Compound & Symmetry & Functional & N(E) within ~0.4 eV of EF [states/eV per atom] \\
\hline
HfV₂B₆ & #166 & TPSS & 0.399 \\